First-principles data

Compound & Space group & Method & Result \\
\hline
CsP & P2₁2₁2₁, No. 19 & r2SCAN+rVV10 & average Bader charge of Cs 0.71 e; average Bader charge of P -0.71 e \\
Ba₂Br₆Mn & P2₁/c, No. 14 & r2SCAN+U+rVV10 & average Bader charge of Ba 1.58 e; average Bader charge of Mn 1.34 e; average Bader charge of Br -0.75 e \\